Calculated properties

compound & space group & functional & formation energy E_f at the RPA level [eV atom⁻¹] & RPA cohesive energy [eV atom⁻¹] \\
\hline
Cs2PdBr4 & I4/mmm, #139 & the RPA on formation and cohesion (on PBEsol's orbitals) & -1.40 & 2.67 \\